Calculated properties

Calculations on TaWMo in Amm2 with r²SCAN yield an intrinsic resistivity at 300 K of 5 μΩ cm.
Calculations on Nb3C2 in R3m (in the Zr3C2 lattice) with GGA-PBEsol yield an intrinsic resistivity at 300 K of 51 μΩ cm.
With GGA-PBEsol, we obtain for MoTa2CB2 in Pm an intrinsic resistivity at 300 K of 45 μΩ cm.
Calculations on ordered Hf0.8Zr0.2 in I4/m with r²SCAN yield an intrinsic resistivity at 300 K of 47 μΩ cm.
With GGA-PBEsol, we obtain for WV3Si2C2 in P3m1 an intrinsic resistivity at 300 K of 36 μΩ cm.
Calculations on Zn2TaTi3 in P-3m1 with GGA-PBEsol (remark: doubtful) yield an intrinsic resistivity at 300 K of 91 μΩ cm.
With GGA-PBEsol, we obtain for YAlGe in P-62m (remark: doubtful) an intrinsic resistivity at 300 K of 103 μΩ cm.
With GGA-PBEsol, we obtain for SnZrYC in P-3m1 (in the ScZrSnC lattice) (remark: doubtful) an intrinsic resistivity at 300 K of 24 μΩ cm.
Calculations on AlTiHf2C4 in Pmmm with GGA-PBEsol yield an intrinsic resistivity at 300 K of 24 μΩ cm.
With GGA-PBEsol, we obtain for SrGa2 (strontium digallide) in P6/mmm (in the LaGa2 lattice) an intrinsic resistivity at 300 K of 45 μΩ cm.
Calculations on CuTiZr in P4/nmm with GGA-PBEsol yield an intrinsic resistivity at 300 K of 34 μΩ cm.
Calculations on Al2ZnPtCa in I4mm with r²SCAN yield an intrinsic resistivity at 300 K of 14 μΩ cm.